Calculated properties

compound  space group  case  functional  ω at 50% κ_ph accumulation [cm⁻¹]  ω at 90% κ_ph accumulation [cm⁻¹]
tetragonal NiSr2SbO6  I4/m  for T = 600 K  r2SCAN+U  79  319
orthorhombic SnKAsS5  Pbam  for T = 300 K  r2SCAN+rVV10  29  223
tetragonal Hg2BaO2Cl2  P4/mbm  for T = 300 K  r2SCAN  25  97
β-CoB4O7  -  for T = 600 K  r2SCAN+U  115  554